Li2LaBiSe2S2 (P2/m) | SOGGA (remark: doubtful: it includes the strain energy of another functional's geometry) | ΔE_mix vs. P2/m Li2LaBiSe4 and P2/m Li2LaBiS4 21.03 meV per atom